Ag₂SnTe₃ (No. 43) | r²SCAN+rVV10 | barycentre of the filled part of the Te 5s band referenced to the Fermi energy: -11.58 eV | 5p-projected electron count per Te site in the occupied bands: 4.5 | barycentre of the filled part of the Te 5p band referenced to the Fermi energy: -2.97 eV
Th₄P₃N₂ (No. 12) | DFT (r2SCAN) | 2p-projected electron count per N site in the occupied bands: 3.8 | barycentre of the filled part of the N 2p band referenced to the Fermi energy: -3.65 eV
CaGaSb (No. 62) | r²SCAN+rVV10 | DOS effective mass md* of the conduction band: 1.9 m_0 | NC (300 K): 6.6e+19 per cm³ | E_CB2 − E_CB1: 0.00 eV | effective mass of holes: 0.26 m_0 | hole density-of-states effective mass: 0.88 m_0 | effective density of states at the valence band edge at 300 K: 2.1e+19 per cm³
tribasic copper chloride (Cu₂(OH)₃Cl) (No. 12) | DFT (r2SCAN) | electron effective mass along the b axis: 1.3 m_0 | electron effective mass along [100]: 3.4 m_0 | effective mass of electrons along the ab-plane normal: 8.0 m_0